DFT results

| crystal | space group | theory | result |
|---|---|---|---|
| TlAuBr2Cl2 | C2/c | r2SCAN+rVV10 shifted to the HSE06 gap | refractive index at 589 nm for light polarized almost perpendicular to the bc plane 2.58; n (λ = 589 nm, E at 10° to c) 2.65; refractive index n along [010] at λ = 589 nm 2.99 |
| C12H23Al2NO | P-1 | r2SCAN+rVV10 shifted to the HSE06 gap | refractive index for 589 nm light polarised at an angle of 36° to the a-axis 1.56; n (λ = 589 nm, E at 20° to c) 1.70; 589 nm refractive index along an indicatrix axis inclined at 23° to b 1.76 |
| UTm2Sr3P6 | C2/m | r2SCAN+rVV10 shifted to the HSE06 gap | RI at 589 nm (close to the ab-plane normal) 3.56; refractive index n along [010] at λ = 589 nm 3.83; refractive index for 589 nm light polarised at an angle of 4° to the a-axis 4.11 |
| InLuBr6 | C2 | r2SCAN+rVV10 shifted to the HSE06 gap | RI at 589 nm (close to the ab-plane normal) 1.98; refractive index for 589 nm light polarised at an angle of 3° to the a-axis 2.02; refractive index n along [010] at λ = 589 nm 2.02 |
| ScGdH2Br4 | P-6m2 | r2SCAN+rVV10 shifted to the HSE06 gap | n(E ⊥ c) at 589 nm 2.32; RI at 589 nm (along c) 2.17 |
| YTl2CsF6 | R-3 | r2SCAN shifted to the HSE06 gap | n(E ⊥ c) at 589 nm 1.65; RI at 589 nm (along c) 1.67 |
| MoAlBa2O6 | C2/m | r2SCAN+U shifted to the HSE06 gap | refractive index for 589 nm light polarised at an angle of 41° to the a-axis 2.18; 589 nm refractive index along an indicatrix axis inclined at 40° to b 2.28; n (λ = 589 nm, E at 13° to c) 2.36 |
| CsGa(SeO4)2 | P-3 | r2SCAN shifted to the HSE06 gap | n(E ⊥ c) at 589 nm 1.70; RI at 589 nm (along c) 1.69 |
| LaKTe4 | P4/nbm | r2SCAN+rVV10 shifted to the HSE06 gap | n(E ⊥ c) at 589 nm 4.58; RI at 589 nm (along c) 2.79 |
| Cs2SO3 | P-3m1 | r2SCAN shifted to the HSE06 gap | n(E ⊥ c) at 589 nm 1.68; RI at 589 nm (along c) 1.63 |
| Pu2CuRbS4 | Cmcm | r2SCAN shifted to the HSE06 gap | real part of the refractive index for E ∥ a at 589 nm 3.10; refractive index n along [010] at λ = 589 nm 2.50; RI at 589 nm (along c) 2.76 |
| CeRb2Br8 | C2/m | r2SCAN+rVV10 shifted to the HSE06 gap | n (λ = 589 nm, E at 56° to c) 1.83; refractive index n along [010] at λ = 589 nm 1.83; refractive index for 589 nm light polarised at an angle of 25° to the a-axis 2.36 |
| ThRb2I4Br2 | C2/m | r2SCAN+rVV10 shifted to the HSE06 gap | refractive index at 589 nm for light polarized almost perpendicular to the bc plane 1.95; refractive index n along [010] at λ = 589 nm 2.02; n (λ = 589 nm, E at 8° to c) 2.02 |
| CsLiSnSe2 | C2/m | r2SCAN+rVV10 shifted to the HSE06 gap | refractive index for 589 nm light polarised at an angle of 36° to the a-axis 2.38; refractive index n along [010] at λ = 589 nm 2.54; n (λ = 589 nm, E at 32° to c) 2.56 |
| LuNaPo2 | R-3m | r2SCAN shifted to the HSE06 gap+SOC | n(E ⊥ c) at 589 nm 4.22; RI at 589 nm (along c) 3.51 |
| BiCsO3 | R-3 | r2SCAN shifted to the HSE06 gap | n(E ⊥ c) at 589 nm 2.13; RI at 589 nm (along c) 2.04 |
| PdEuSbO6 | P-31c | r2SCAN shifted to the HSE06 gap | n(E ⊥ c) at 589 nm 2.31; RI at 589 nm (along c) 2.30 |
| TmCaRbBr6 | P-31c | r2SCAN+rVV10 shifted to the HSE06 gap | n(E ⊥ c) at 589 nm 1.75; RI at 589 nm (along c) 1.74 |
| C7H5NO5 | P-1 | r2SCAN+rVV10 shifted to the HSE06 gap | 589 nm refractive index along an indicatrix axis inclined at 48° to b 1.47; refractive index for 589 nm light polarised at an angle of 39° to the a-axis 2.04; n (λ = 589 nm, E at 4° to c) 2.31 |
| VNiRb2S4 | Fddd | r2SCAN+rVV10 shifted to the HSE06 gap | real part of the refractive index for E ∥ a at 589 nm 2.96; refractive index n along [010] at λ = 589 nm 1.98; RI at 589 nm (along c) 2.46 |
| Mn3Fe3(PO4)4 | P21 | r2SCAN+U shifted to the HSE06 gap | refractive index n along [010] at λ = 589 nm 1.75; refractive index for 589 nm light polarised at an angle of 35° to the a-axis 1.75; n (λ = 589 nm, E at 25° to c) 1.76 |
| niobium dioxyfluoride (NbO2F) | P212121 | r2SCAN shifted to the HSE06 gap | real part of the refractive index for E ∥ a at 589 nm 2.15; refractive index n along [010] at λ = 589 nm 2.10; RI at 589 nm (along c) 2.18 |
| Y2SnI2 | P-3m1 | r2SCAN+rVV10 shifted to the HSE06 gap | n(E ⊥ c) at 589 nm 1.53; RI at 589 nm (along c) 3.35 |
| BaBiAlSe4 | P21/m | r2SCAN+rVV10 shifted to the HSE06 gap | refractive index n along [010] at λ = 589 nm 3.18; index of refraction for 589 nm light polarized perpendicular to the bc-plane 3.19; RI at 589 nm (along c) 3.24 |
| AcMgTcO6 | P312 | r2SCAN shifted to the HSE06 gap | n(E ⊥ c) at 589 nm 2.63; RI at 589 nm (along c) 2.73 |
| InK3Sb2 | Ibam | r2SCAN+rVV10 shifted to the HSE06 gap | real part of the refractive index for E ∥ a at 589 nm 3.10; refractive index n along [010] at λ = 589 nm 2.95; RI at 589 nm (along c) 3.48 |
| MnYKSe3 | Cmcm | r2SCAN+rVV10 shifted to the HSE06 gap | real part of the refractive index for E ∥ a at 589 nm 2.51; refractive index n along [010] at λ = 589 nm 2.29; RI at 589 nm (along c) 2.55 |
| Ru2YbO6 | P-31m | r2SCAN shifted to the HSE06 gap | n(E ⊥ c) at 589 nm 2.78; RI at 589 nm (along c) 2.70 |
| MoYN3 | C2/c | r2SCAN shifted to the HSE06 gap | refractive index for 589 nm light polarised at an angle of 26° to the a-axis 2.81; refractive index n along [010] at λ = 589 nm 2.86; n (λ = 589 nm, E at 46° to c) 2.99 |
| DyCe2Cs3S6 | C2/m | r2SCAN+rVV10 shifted to the HSE06 gap | refractive index n for 589 nm light polarised normal to (001) 2.02; real part of the refractive index for E ∥ a at 589 nm 2.10; refractive index n along [010] at λ = 589 nm 2.10 |
| ThK2GeTe4 | P2/m | r2SCAN+rVV10 shifted to the HSE06 gap | RI at 589 nm (close to the ab-plane normal) 2.90; refractive index n along [010] at λ = 589 nm 3.78; refractive index for 589 nm light polarised at an angle of 4° to the a-axis 3.78 |
| RaAgTeF | P4/nmm | r2SCAN+rVV10 shifted to the HSE06 gap | n(E ⊥ c) at 589 nm 2.73; RI at 589 nm (along c) 2.53 |